Calculated properties

## (110) surface of germanium with every outermost atom terminated by a single hydrogen atom, etch step (*Ge)(*GeH)2GeF + HF(g) + NH3(g) → (*GeH)2GeF2 + *GeH + NH3(g) (HF breaking the Ge-Ge back bond, with NH3 as the proton's relay), simulation cell of 1.36 nm²
r²SCAN+rVV10 results
zero-point vibrational energy (ZPVE) correction to the coadsorption energy of the two unreacted molecules: 0.16 eV
ZPE contribution to the overall reaction energy (reactants and products both separated): 0.00 eV